Computed values

r2SCAN+rVV10 gives a single P atom on a pristine freestanding 1H-MoS2 monolayer (remark: r2SCAN+rVV10 missed the one such barrier measured) a TS energy for crossing the sheet (free-atom reference) of 2.36 eV.
r2SCAN+rVV10 gives a single Pt adatom on free-standing pristine monolayer 1H-WSe2 under 4% biaxial tensile strain (remark: this method missed its lab check; the top is a crossing of two electronic states) an ETS − E_free atom for penetration through the sheet of -2.04 eV and an ETS for penetration vs. bulk Pt of 4.07 eV.
rev-vdW-DF2 on r2SCAN+rVV10 geometries gives single Cs atom on S-deficient freestanding monolayer 1T-ZrS2, one S atom removed from the top surface (remark: the same calculation in r2SCAN+rVV10 missed its lab check) an ETS − E_free atom for penetration through the sheet of 2.20 eV and an energy of the penetration transition state referenced to the adatom on the pristine sheet of 5.22 eV.
RPBE on r2SCAN+rVV10 geometries gives isolated Ga atom on defective free-standing ML InSe (one V_Se, upper face) (remark: the same calculation in r2SCAN+rVV10 missed its lab check) an ETS − E_free atom for penetration through the sheet of 0.19 eV and an energy of the penetration transition state referenced to the adatom on the pristine sheet of 0.97 eV.